| Compound | Symmetry | Case | Theory | Remark | Result |
|---|---|---|---|---|---|
| the Al adatom on fcc Al(311) | - | ideal cut | RPBE | the same calculation in r2SCAN missed its lab check; no saddle was resolved above the path's highest minimum; the saddle point is unconfirmed | migration energy along [0-11] 0.30 eV; Q (E<sub>form</sub> + E<sub>mig</sub>, diffusion ∥ [0-11]) 0.49 eV |
| three-layer WS<sub>2</sub>/MoS<sub>2</sub>/WS<sub>2</sub> van der Waals heterostructure in the AbA CaC AcA configuration (listed from the bottom up) | - | stacking order: bottom → top, anions: uppercase, in-plane lattices: strained to match | HSE06 on r2SCAN+rVV10 geometries | not checked against measurements | Γ-point valence band edge referenced to the upper vacuum level -5.715 eV; contribution of layer 1 from the bottom to the valence band maximum 34 %; contribution of layer 2 from the bottom to the valence band maximum 46 %; contribution of layer 3 from the bottom to the valence band maximum 20 %; conduction band edge at K with respect to the vacuum level above the slab -4.210 eV; CBM weight on layer 1 from the bottom 0.00 % |
| L12 Al3Sc(111) / about 10 Å of melt-quenched TiN / L12 Al3Sc(111) junction | - | lowest-energy of 3 small supercells, listed bottom upward, close-packed rows parallel, leads in a twin relation | PBEsol + Landauer transport | the same calculation in r2SCAN missed its lab check on sharp joins of pure metals; a learned potential made the glass; the film has reacted with the leads; its magnetic state is unsure | ASR (area-specific resistance) 5.16 fΩ m²; R̄ 73.6 %; Landauer G/A 0.1426 ×10¹⁵ S/m² |
| Mo(110) (clean surface) | - | HfCl4 adsorbed on a full inhibitor layer of 3-hexyne (bound by hexyne → C6H9* + ½ H2; 3.3 per nm²), less one molecule per cell,, A = 1.54 nm² per cell | transition-state theory on r2SCAN+rVV10 | not checked against measurements; it binds more strongly between the inhibitors; with estimated vibrations | Arrhenius desorption activation energy of the intact molecule at 250 °C 0.43 eV; log10(A<sub>des</sub> / s⁻¹) for molecular desorption at 250 °C 16.5; log10 of the rate constant for non-dissociative desorption in s⁻¹ at 150 °C 11.3; log10 of the rate constant for non-dissociative desorption in s⁻¹ at 250 °C 12.3; log10 of the rate constant for non-dissociative desorption in s⁻¹ at 350 °C 13.0 |
| CF4 adsorbed on α-cristobalite SiO2(101) with 2.4 OSiMe3 and 2.4 OH per nm² | - | coverage 0.61 per nm², intact | r2SCAN+rVV10 | not checked against measurements; one of several forms of this termination | E<sub>slab</sub>+ads − E<sub>slab</sub> − E<sub>ads</sub>,free -0.31 eV |
| an isolated pair of neutral Kr and Sn atoms | - | lowest electronic state found, spin-unrestricted | scalar-relativistic ωB97M-V | unlike r2SCAN's | net number of unpaired electrons at 0.6 Å 2 |
| amorphous indium gallium oxide with an atomic In:Ga ratio of 1:1 | - | O atom (bonded to 3 In and 1 Ga at 1.96 to 2.21 Å), melt-quench model no. 3, without defects | r2SCAN meta-GGA | such values missed their lab check; a learned potential made the glass | oxygen-17 quadrupolar coupling C_Q 2.98 MHz; η (EFG) 0.70 |
| 3-cation-layer unsupported (110) slab of polar Pmn2_1 HfO<sub>2</sub> | - | pristine surface, indexed using lattice parameters 3.4, 5.1 and 3.8 Å | LDA on r2SCAN+rVV10 geometries | not checked against measurements | γ<sub>surf</sub> (mean of both faces) 1.58 J/m²; energy measured from that of the bulk P21/c monoclinic structure 866.5 meV per cation; bulk energy of the parent phase with respect to monoclinic P21/c bulk 101.0 meV per cation; absolute electrostatic potential energy difference between the vacuum regions on either side of the slab 0.00 eV |
| low-density amorphous structure of InGaZnO<sub>4</sub> at 4.75 grams per cubic centimetre | - | O atom (neighbours Ga at 1.86 Å (which has 4 O), Ga at 1.88 Å (4 O), In at 2.16 Å (5 O)), defect-free, melt-quenched sample 2, broadened by 1 eV, energy scale aligned to the experimental peak of ZnO | r2SCAN with half a core hole | such values missed their lab check; a learned potential made the glass | leading-edge position of the O K-edge XAS at σ<sub>abs</sub> = 0.25 Mb 532.71 eV; E<sub>centroid</sub> (O K-edge XAS, 528–548 eV) 538.83 eV; O K-edge XAS peak position (1st of 2 peaks) 536.2 eV; energy of the 2nd of 2 peaks in the O K-edge XANES 538.8 eV |
| wurtzite AlN alloyed with In and La at 4.17% and 4.17% of the cation sites, respectively | - | zero stress, single Al<sub>44</sub>In<sub>2</sub>La<sub>2</sub>N<sub>48</sub> SQS, monodomain state | r2SCAN+rVV10 | this method missed its lab check | piezoelectric strain coefficient d<sub>33</sub> 5.6 pm/V; piezoelectric strain coefficient d<sub>31</sub> -2.4 pm/V; piezoelectric strain coefficient d<sub>15</sub> -4.0 pm/V; d33,f (clamped film, along c) 4.15 pm/V |
| Hf<sub>5</sub>Ir<sub>3</sub> | P6<sub>3</sub>/mcm, hexagonal | after r2SCAN structural relaxation | r2SCAN + Boltzmann transport with a constant relaxation time | this method missed its lab check on Hall coefficients for a constant mean free path; so anisotropic that a polycrystal's value can lie far from the mean | ordinary R<sub>H</sub> (B ∥ a, B → 0, 295 K) -0.203 ×10⁻¹⁰ m³/C; ordinary Hall coefficient R<sub>0</sub> in the low-field limit (T = 295 K, H ∥ c, negative for electrons) -24.2 ×10⁻¹⁰ m³/C; direction-averaged initial slope dρ_H/dB of the ordinary Hall resistivity at 295 K (negative if electron-like) -8.19 ×10⁻¹⁰ m³/C |
| 3C-carborundum | F-43m, cubic | Ga substituting for C (Ga<sub>C</sub>), at the chemical-potential limit giving the lowest formation energy, Δμ(Ga) = 0 eV, Δμ(C) = -0.59 eV (elemental references) | r2SCAN with HSE06 band edges | not converged with the cell's size; an unsure finite-size correction; not checked against measurements | defect formation energy of the +3 charge state for E<sub>F</sub> at the valence band edge 3.68 eV |
| W(110) (clean surface) | - | reaction [C4H9N]H* + HfCl4 → [C4H9N]HfCl3* + HCl at a full inhibitor layer of butylamine (bound by BuNH2 → C4H10N* + ½ H2; 6.1 per nm²), at a gas pressure of 10 Pa, in a 1.48 nm² simulation cell | transition-state theory on optB88-vdW//r2SCAN+rVV10 | not checked against measurements; from a constrained structure, not a true saddle; the final products' energy is unknown; with estimated vibrations | log10 of net reaction events per site per second at 150 °C, disregarding competing reactions -53.7; log10 of net reaction events per site per second at 250 °C, disregarding competing reactions -43.6; log10 of net reaction events per site per second at 350 °C, disregarding competing reactions -36.7 |
| wurtzite AlN alloyed with Ga and La at 12.5% and 12.5% of the cation sites, respectively | - | relaxed lattice parameters and positions (zero stress), one Al<sub>36</sub>Ga<sub>6</sub>La<sub>6</sub>N<sub>48</sub> SQS, no configurational averaging | r2SCAN+rVV10 | - | mean in-plane Born effective charge of N (plane normal to c) -2.76 e; mean Born effective charge of nitrogen parallel to the c axis -2.89 e |
| amorphous In-Ga-Zn-O (In:Ga:Zn = 1:4:1) | - | Ga atom (bonded to 4 O; 2.62 Å from the defect) at an O vacancy (charge +2; the missing O was bonded to 1 In and 2 Ga; nearest metals Ga at 2.6 Å, In at 2.7 Å, Ga at 3.1 Å, Ga at 3.3 Å and Zn at 3.4 Å) | LAK on r2SCAN geometries | such values missed their lab check; a learned potential made the glass; includes a lasting rearrangement of the glass | C_Q (e²qQ/h) of ⁷¹Ga 18.0 MHz |
| tetragonal polymorph of Hf<sub>0.5</sub>Zr<sub>0.5</sub>O<sub>2</sub> (P42/nmc) with titanium replacing 6.25% of the host cations | - | Hf<sub>15</sub>Zr<sub>15</sub>Ti<sub>2</sub>O<sub>64</sub> SQS supercell, one configuration, matched to the polar phase's (111) plane at +2% biaxial strain, own lowest-energy orientation | r2SCAN+rVV10 | the tetragonal cell is distorted, and is tetragonal only on average | ECN(Ti) 5.0; mean bond distance of Ti to its bonded neighbours 1.932 Å; ECN(Hf) 6.1; mean bond distance of Hf to its bonded neighbours 2.108 Å; ECN(Zr) 6.6; mean bond distance of Zr to its bonded neighbours 2.152 Å |